Computed values

transfer of the trimethylenemethane ligand from adsorbed Ru(tmm)(CO)2 to the Ru(10-11) surface to leave adsorbed Ru(CO)2, tmm: trimethylenemethane; RPBE//rev-vdW-DF2 (remark: this method puts whole depositions too far uphill); reaction energy for separately adsorbed reactants and products -0.35 eV
(2×1) phase of Cl-covered Si(001), reaction Ge (second layer) + Si (top layer) → Ge (top layer) + Si (second layer) (direct exchange between the top two layers; the two bonded atoms swap places directly, with no adatom or vacancy to help), 2.36 nm² simulation cell; rev-vdW-DF2//r2SCAN+rVV10 (remark: not checked against measurements); reaction energy 0.31 eV